Calculated properties

PBEsol (partly with r2SCAN force constants) + T-matrix and Boltzmann transport gives a Mo substitutional on In in zinc-blende InP (space group #216) (defect charge +1, spin moment 2 μB, concentration 1·10²⁰ cm⁻³, neglecting scattering by free electrons and holes) (remark: the same calculation in r2SCAN missed its lab check on dopants that give free carriers; the defect's scattering is probably a little low; leaves out scattering by the defect's spin or reorientation) a lattice thermal conductivity at room temperature with a boundary scattering length of 20 nm of 3.68 W m-1 K-1, a lattice thermal conductivity at room temperature with a boundary scattering length of 100 nm of 8.08 W m-1 K-1 and a lattice thermal conductivity at room temperature with a boundary scattering length of 1000 nm of 16.6 W m-1 K-1.

r2SCAN gives a Ga atom (bonded to 4 O; 3.93 Å from the defect) at an O vacancy holding one H (charge -1; as H on metal; the missing O was bonded to 1 In, 1 Ga and 1 Zn; nearest metals Ga at 1.8 Å, Zn at 1.9 Å, In at 2.6 Å, Ga at 2.8 Å and Ga at 3.4 Å) in low-density amorphous InGaZnO4 (5.53 g/cm³) (remark: not checked against measurements; a learned potential made the glass; metals trap two of the electrons, and in HSE06 such forms are almost never as stable as charge +1; without the cell's charged background, about 0.2 eV higher per unit of positive charge; with the core hole its sign may differ) an initial-state Ga 1s core-level binding energy shift relative to the Ga average in the defect-free film of 0.42 eV and a Ga 1s BE shift (initial state only, same atom, defective minus pristine) of -0.03 eV.

r2SCAN gives an O atom (bonded to 4 Zn; 2.62 Å from the defect) at an O vacancy (charge 0; the missing O was bonded to 1 In, 1 Ga and 2 Zn; nearest metals Ga at 1.7 Å, In at 1.8 Å, Zn at 1.9 Å, Zn at 2.8 Å and Zn at 2.9 Å) in amorphous In-Ga-Zn-O (In:Ga:Zn = 5:1:6) (remark: such values missed their lab check; a learned potential made the glass) a ¹⁷O quadrupole coupling constant (C_Q) of -2.26 MHz and an electric field gradient asymmetry parameter of 0.50.

BEEF-vdW on rescaled rev-vdW-DF2 geometries gives a single W_Ir defect on a site 2.2 Å under the stepped (211) surface of Ir (remark: the same calculation in rev-vdW-DF2 missed its lab check on pure metals) an E_sub (W replacing Ir, solid W and Ir as references) of -1.37 eV and a segregation energy E_seg with respect to the same type of site at a depth of 4.6 Å (negative if this site is favoured) of -0.33 eV.

PBE0-D3(BJ)/SMD//B3LYP-D4 predicts that HCl-mediated Ge–O bond scission in the GeO2 model cluster Ge(OGeH3)(OH)2-OGeH3 in water (3 additional explicit water molecules, 1 M preassociated etchant, associative pathway) (remark: this method missed its lab check) has a G_rel of the reactant complex (RC) at 25 °C, with the infinitely separated reactants set to zero of 2.7 kJ/mol, a relative Gibbs energy of TS1 (Ge-Cl bond forming and H transfer, 25 °C, separated reactants taken as zero) of 16.6 kJ/mol, a G_rel of the intermediate (adduct, 25 °C, separated reactants as reference) of 15.1 kJ/mol, a Gibbs free energy of TS2 (Ge–O bond cleavage) relative to the separated reactants at 25 °C of 25.8 kJ/mol and a relative free energy of the product complex (PC) at 25 °C, with the sum of the isolated reactants set to zero of 8.9 kJ/mol.

transition-state theory on rev-vdW-DF2//r2SCAN+rVV10 gives the reaction aniline → NHPh* + H* (by N-H scission) on hydroxylated (0001) surface of wurtzite ZnO with 5.6 bridging OH groups per nm² (10 Pa gas pressure, 1.08 nm² cell) (remark: this method missed its lab check on sticking probabilities; includes a rearrangement of the surface; the polar slab has an unscreened field) a log10(k/s⁻¹) from the adsorbed state at 250 °C of 11.0.

HSE06 ΔSCF gives a Si atom (bonded to 4 N at 1.72 to 1.79 Å; 1.3 Å into the amorphous Si3N4 from the interface) in a stack of Si(111) with an overlayer of Si3N4 (remark: atoms' shifts narrowly missed their lab check; one small model of the interface; the frozen core made Si's shifts 12% too large in test molecules; includes this model's interface dipole) a Si 2p binding energy shift relative to the average inside the Si layer of 2.59 eV.

rev-vdW-DF2 on r2SCAN+rVV10 geometries predicts that one gold atom on an unsupported, defect-free monolayer of 1H-WSe2 (remark: the same calculation in r2SCAN+rVV10 missed its lab check) has a binding energy at the most stable site, relative to the free atom (positive = bound) of 0.86 eV and a transition-state energy relative to the isolated atom, for passage through the sheet of 3.69 eV.